1. IrSn (No. 221): MACE-MPA-0 (machine-learned potential) ΔE relative to P63/mmc 341.6 meV atom⁻¹
2. HfSb (No. 63): BEEF-vdW (remark: doubtful: it includes the strain energy of another functional's geometry) ΔE relative to P63/mmc -127.5 meV atom⁻¹
3. titanium dioxide (No. 180), initial structure: P6222: Buckingham (force field) ΔE relative to P63/mmc 13.80 meV atom⁻¹
4. zinc-blende mercury selenide (No. 216): sX-LDA (remark: doubtful: it includes the strain energy of another functional's geometry) ΔE relative to P63/mmc -118.4 meV atom⁻¹
5. γ-indium monoselenide: HSE06+D3(BJ) (remark: doubtful: it includes the strain energy of another functional's geometry) ΔE relative to P63/mmc -1.64 meV atom⁻¹
6. TaTe2 (Pa-3): LDA (VWN) (remark: doubtful: it includes the strain energy of another functional's geometry) ΔE relative to P63/mmc 389.1 meV atom⁻¹
7. Pd (Im-3m): r2SCAN (remark: doubtful) ΔE relative to P63/mmc 27.51 meV atom⁻¹
8. fluorite-type SrCl2 (Fm-3m): vdW-DF3-opt1 ΔE relative to P63/mmc -133.8 meV atom⁻¹
9. CaTl2Bi2 (No. 63): PBEsol ΔE relative to P63/mmc -135.5 meV atom⁻¹
10. 2H-niobium disulfide, initialized in the trigonal prismatic 2H configuration: MACE-MPA-0 (machine-learned potential) (remark: doubtful: it includes the strain energy of another functional's geometry) ΔE relative to P63/mmc -20.34 meV atom⁻¹
11. molybdenum mononitride (No. 216): SevenNet-0 (machine-learned potential) ΔE relative to P63/mmc 272.9 meV atom⁻¹
12. CaCuBi (Pnma): BLYP (remark: doubtful: it includes the strain energy of another functional's geometry) ΔE relative to P63/mmc 34.65 meV atom⁻¹
13. Hf2N2Se (No. 164): vdW-DF3-opt1 ΔE relative to P63/mmc 14.58 meV atom⁻¹